{"formula": "trigonal KNaSO₄", "sg": "No. 156", "case": "free holes", "xc": "r2SCAN with spin–orbit coupling", "remark": "The holes are so heavy that they may hop rather than move in bands, which the calculation assumes", "peak thermoelectric power factor per relaxation time at 300 K [×10¹⁰ W/(m K² s)]": 18, "peak thermoelectric power factor per relaxation time at 600 K [×10¹⁰ W/(m K² s)]": 18, "peak thermoelectric power factor per relaxation time at 900 K [×10¹⁰ W/(m K² s)]": 17}
{"formula": "trigonal FeGaRuO₆", "sg": "No. 163", "xc": "r2SCAN+U", "u_rms of O along c at 298 K [Å]": 0.074, "square root of the mean-square displacement (MSD) of O along an axis normal to c at 298 K [Å]": 0.071}